Q: What does EAM (force field) give for a (010)-oriented orthorhombic Fe$_2$CoPt$_3$ surface [Cmmm] (17.0 Å thick film)?
A: The surface energy is 2.63 J/m2.

Task: estimate the HSE12 result for a (100)-oriented tetragonal Hf$_2$PdGe$_2$ surface [P4/mbm] (13.1 Å thick film).
Answer: density of states within about 0.2 eV of the Fermi level 0.334 states/eV per atom

Task: estimate the N12 result for orthorhombic CuGeO$_3$ [Pmma] (remark: not the ground state).
Answer: largest spin moment on one atom 0.590 μB

Q: What does LDA give for the (101) surface of Zr4Cu3 [I4/mmm] (12.7 Å film)?
A: The work function is 3.58 eV.

Q: What does HSE06+D3(BJ) give for a chlorine substitutional on selenium (site 4 of 4) in Pt₃TeSSe₄ [P3m1, no. 156] (1 out of 16) (remark: doubtful: it relaxed to a cell whose proportions differ from the given one's by over 8%)?
A: The density of states within about 0.4 eV of the Fermi level is 0.221 states/eV per atom.

Task: estimate the HSE result for tetragonal ScMnSi [P4/nmm].
Answer: calculated band gap 0.00 eV

Task: estimate the HSE result for the (100) surface of Nb2Cu [P4/nmm] (8.1 Å film).
Answer: density of states within about 0.2 eV of the Fermi level 0.454 states/eV per atom

Task: estimate the r2SCAN+SOC result for a (110)-oriented tetragonal Ti$_3$WRu$_2$ surface [P4/mmm] (8.7 Å thick film) (remark: doubtful: it includes the strain energy of another functional's geometry).
Answer: surface energy 2.84 J/m2

Task: estimate the GGA-PBEsol result for a (110)-oriented tetragonal HfTiAg$_2$ surface [P4mm] (7.1 Å thick film).
Answer: density of states within about 0.2 eV of the Fermi level 1.056 states/eV per atom

Task: estimate the rev-vdW-DF2 result for the (001) surface of ZrCrB [P4/nmm] (13.4 Å film).
Answer: work function 3.84 eV

Task: estimate the MACE-MPA-0 (machine-learned potential) result for monoclinic Pt$_7$Ag$_5$ [C2/m].
Answer: energy of formation -0.01 eV/atom

Q: What does LDA give for In3GaSb2As2 [Amm2]?
A: The energy of formation is -0.09 eV/atom.